Simulation summary

[rSCAN] In2SbTe (space group P4/mmm): volume = 28.9 Å³ per atom
[HISS] AlAg2AsS4 (space group P1): volume = 22.0 Å³ per atom
[PBEsol+D3(BJ)+SOC] Al2CuLiSeTe3 (space group P1): calculated band gap = 1.33 eV
[DFT-LDA] Co2MnMg (space group P4/mmm): net moment = 0.85 μB per atom